When Ti vacancy in TiSi2 (Fddd) (with a the shortest axis and c the longest) is calculated with PBEsol + dilute-defect thermodynamics (remark: not checked against measurements), the low-temperature effective formation energy at exact stoichiometry is 2.48 eV.
We ran transition-state theory on HSE06-D3(BJ)//r2SCAN+rVV10 on the reaction O-H* + AlMe2(OiPr) → O-AlMe(OiPr)* + CH4 (AlMe2(OiPr) = isopropoxodimethylaluminium) at a full inhibitor layer of aniline (bound by aniline + OH* → C6H6N* + H2O; 4.5 per nm²) on a-Al<sub>2</sub>O<sub>3</sub> slab with 7.2 surface OH per nm² (1.11 nm² periodic slab, gas held at 10 Pa) (remark: not checked against measurements; one patch of a glass that a learned potential made; the slab has a lower form; with estimated vibrations) and found that its activation energy of the reaction from the adsorbed state, from the local Arrhenius slope at 250 °C is 1.23 eV, its log10[k(250 °C)/s⁻¹] for the adsorbed precursor state reacting is -3.5 and its lg of the reactive collision probability at the surface at 250 °C is -16.8.
We ran optB88-vdW//rev-vdW-DF2 on the conversion of adsorbed CH<sub>2</sub>C and adsorbed oxygen into adsorbed CHC and adsorbed OH on Rh(211) (remark: the same calculation in rev-vdW-DF2 missed its lab check) and found that its reaction barrier referenced to the separately adsorbed reactants is 1.18 eV.
When the elementary step Mo(cyclo[CCHCHCHCHCH])(ads) → Mo(ads) + cyclo[CCHCHCHCHCH](ads) on the Mo(321) surface is calculated with optB88-vdW//rev-vdW-DF2 (remark: the same calculation in rev-vdW-DF2 missed its lab check; the barrier may be far too high, as the path may not begin at the reactant's lowest pose), the activation barrier relative to the adsorbed reactant is 1.43 eV.
We ran transition-state theory on rev-vdW-DF2//r2SCAN+rVV10 on the reaction O-H* + Ru(tmm)(CO)3 → O-Ru(CO)3(tmm·H)* (Ru(tmm)(CO)3 = tricarbonyl(trimethylenemethane)ruthenium) at a full inhibitor layer of 3-hexyne (bound by hexyne + H* → C6H11*; 2.5 per nm²) on a-HfO<sub>2</sub> slab with 6.7 surface OH per nm² (1.19 nm² periodic slab, gas held at 10 Pa) (remark: not checked against measurements; one patch of a glass that a learned potential made; with estimated vibrations) and found that its activation energy of the reaction from the adsorbed state, from the local Arrhenius slope at 250 °C is 2.79 eV, its log10[k(250 °C)/s⁻¹] for the adsorbed precursor state reacting is -15.0, its log10 k<sub>r</sub> (reverse reaction, k<sub>r</sub> in s⁻¹) at 250 °C is 2.2 and its log10 of the gross forward rate per site in s⁻¹ at 250 °C, not corrected for the reverse reaction is -24.0.
We ran RPBE ΔSCF on r2SCAN+rVV10 geometries on an N atom (bonded to 2 C; one of 2 alike) of gaseous 1,4-di-tert-butyl-1,4-diazabutadiene (tBu-dad) (isolated-molecule calculation) and found that its N 1s core ionization energy (vacuum-level reference, calibrated using one measured peak) is 403.76 eV and its nitrogen 1s core-electron binding energy shift (ΔCEBE) from N bonded to 3 H in gaseous NH<sub>3</sub> is -1.76 eV.
When a C atom (in C4H12N, which has no bond to the surface; bonded to 2 H, N and C; one of 2 alike) of reacted HNEt2 (turned into C4H12N (with H from the slab, with no bond to the surface)) on α-cristobalite SiO2(101) with 4.9 single silanols per nm² (coverage 0.61 per nm²) is calculated with HSE06 ΔSCF on r2SCAN+rVV10 geometries (remark: not checked against measurements; other products may be lower), the core-level C 1s binding-energy shift (relative to C bonded to 2 H, N and C in gaseous HNEt2) is 0.81 eV.
When the reaction HfCp(NMe2)3 → C11H22HfN3* + H* (by C-H scission; HfCp(NMe2)3 = (cyclopentadienyl)tris(dimethylamido)hafnium) at a full inhibitor layer of CF3COOH (bound by CF3COOH → C2OF3* + O* + ½ H2; 3.4 per nm²), less one molecule per cell, on pristine W(110) (1.48 nm² periodic slab, gas held at 10 Pa) is calculated with transition-state theory on r2SCAN+rVV10 (remark: not checked against measurements; a product has no bond to the surface, and might desorb; with estimated vibrations), the log10 k<sub>r</sub> (reverse reaction, k<sub>r</sub> in s⁻¹) at 250 °C is 8.6.
When the a fault with a vector of about [0.58 -0.66 0.5], which began as the Rh-rich antiphase boundary on (2 1 0) with displacement vector 1/2[1 -1 1] in CsCl-type RhAl is calculated with r2SCAN (remark: it slid to another displacement vector as it relaxed), the largest interstitial void radius (void center to nearest nucleus) is 1.84 Å.
When the etch step CH3F(g) → CH3 (on 1 N) + F (on 1 Ga) (CH3F breaking its C-F bond) on bare GaN(10-10) slab (in-plane cell area of 0.99 nm²) is calculated with r2SCAN+rVV10 (remark: charges from the smooth valence density), the transition-state Bader charge summed over all atoms of the incoming gas is -0.21 e and the total Bader charge of the gas-derived atoms in the adsorbed product state is -0.39 e.
We ran HSE06 on As on Ta's site in B-Ta2O5 (C2/c) and found that its lowest charge state that is stable is -2 e.
We ran HSE06 on r2SCAN geometries on an O atom (bonded to 3 Ga at 1.86 to 1.92 Å) (the 2nd highest in coupling of 3 such) in amorphous Ga-Zn mixed oxide with a molar Ga-to-Zn ratio of 5:1 (sample 2, generated by quenching, no defect introduced) (remark: such values missed their lab check; a learned potential made the glass) and found that its ¹⁷O C_Q is 5.56 MHz.